Computed values

compound & system & method & remark & result \\
\hline
thermal Ru ALD on Ru(0001) using sequential pulses of CpRu(CO)2Et, O$_{3}$ and H$_{2}$ & doses: 10 Pa for 2 s then 100 Pa for 10 s then 100 Pa for 10 s, with 5 s purges & a mean-field microkinetic model on r2SCAN+rVV10//rev-vdW-DF2 (worse than guessing on published processes) & this model missed its lab check; the model has no sink for the precursor's carbon, so any that stays limits growth; self-limited growth & net Ru growth per cycle (300 °C) 2.7 atoms/nm²; net Ru growth per cycle (400 °C) 2.9 atoms/nm² \\
thermal ALD of RuSi on Ru/Si-terminated CsCl-type RuSi(110) from [RuCl2(CO)3]2, then SiCl4, then H2 & doses: 10 Pa for 2 s then 100 Pa for 10 s then 100 Pa for 10 s, with 5 s purges & a mean-field microkinetic model on optB88-vdW//rev-vdW-DF2 (worse than guessing on published processes) & this model missed its lab check; growth from the precursor alone may be false; the model has no sink for the precursor's carbon, so any that stays limits growth; self-limited growth, off the film's composition; not yet steady & net Ru growth per cycle (100 °C) 0.52 atoms/nm²; net Si growth per cycle (100 °C) 0.011 atoms/nm² \\